formula & space group & functional & elastic shear modulus [GPa] & modulus of elasticity [GPa] \\
\hline
rubidium perrhenate (RbReO₄) & #62 & r2SCAN+rVV10 & 11 & 29 \\
LiGa₄Al₁₂As₁₆ & #217 & r²SCAN & 35 & 91 \\